Simulation summary

At the r2SCAN+D4 level, Sb₅Se₅S₂ (311̄) [No. 12] shows a surface energy σ of 0.25 J/m^2.

At the r2SCAN level, the (110) surface of Sr2PtTiO6 [I4/m] (remark: may be polar) shows a surface energy σ of 1.39 J/m^2.

According to r2SCAN+rVV10, SnTe₅ (101̄1) [No. 164] has a surface energy σ of 0.40 J/m^2.

At the r2SCAN level, BaSrInNbO₆ (311) [No. 216] shows a surface energy σ of 1.23 J/m^2.

At the r2SCAN level, monoclinic LiErO₂ (101̄) shows a surface energy σ of 0.89 J/m^2.

At the r2SCAN level, the (30-34) surface of Zr5Sn3Se [P63/mcm] shows a surface energy σ of 1.36 J/m^2.

At the r2SCAN level, Sr₃CrN₃ (101̄1) [No. 176] (no spin) shows a surface energy σ of 0.82 J/m^2.

According to r2SCAN, Sc₇Al₈WF₄₈ (011̄2) [No. 148] has a surface energy σ of 0.79 J/m^2.